compound  case  method  remark  Zn 2p3/2 BE shift from the substrate signal [eV]
hydroxyl-terminated wurtzite ZnO(0001) with bridging OH at a surface density of 5.6 nm⁻²  surface Zn atom (bonded to 3 O, and to N of the adsorbate; 1.2 Å below the adsorbate-free surface's top heavy atom) beside intact adsorbed NH3, coverage = 0.92/nm2  HSE06 ΔSCF on r2SCAN+rVV10 geometries  the slab has an unscreened polarization field; the slab's own field lowers the top's lines by roughly 0.2 eV against the substrate's; a bond of the surface opens  0.50